Computed values

WAl [Cmmm]
functional: PET-OMAD-S (machine-learned potential)
ΔE$_f$: 0.03 eV atom⁻¹

PtCo$_2$Si$_6$ [Immm]
functional: DFT (PBEsol)
ΔE$_f$: -0.55 eV atom⁻¹

K$_2$VNbO$_6$ [P4/mmm]
functional: DFT (PBEsol)
ΔE$_f$: -2.38 eV atom⁻¹

KLaHf2O6 [Amm2]
functional: DFT (PBEsol)
ΔE$_f$: -3.40 eV atom⁻¹

MoMnB2 [I4_1md]
functional: SevenNet-0 (machine-learned potential)
ΔE$_f$: -0.52 eV atom⁻¹

Pt2GaSb [Pmn21]
functional: MS2
remark: doubtful: it includes the strain energy of another functional's geometry
ΔE$_f$: -0.55 eV atom⁻¹

HfTlAlAs$_2$ [P$\bar{4}$m2]
functional: DFT (PBE)
ΔE$_f$: -0.20 eV atom⁻¹

W3SnS8 [Imm2]
functional: optB86b-vdW
remark: doubtful: it includes the strain energy of another functional's geometry
ΔE$_f$: -0.65 eV atom⁻¹